Computed values

| Formula | Case | Functional | Hirshfeld atomic charge on iridium in reactant 1 [e] | Length of the reacting Cl–H bond in the second reactant [angstrom] | Cl-H Mayer BO (reacting bond, reactant 2) | net atomic charge of Cl in the second reactant from Hirshfeld analysis [e] |
|---|---|---|---|---|---|---|
| gas-phase reaction Ir(hfac)(CO) + HCl → IrH(hfac)Cl(CO) | hfac: hexafluoroacetylacetonate | ωB97X-D3(BJ) | 0.16 | 1.28 | 0.99 | -0.13 |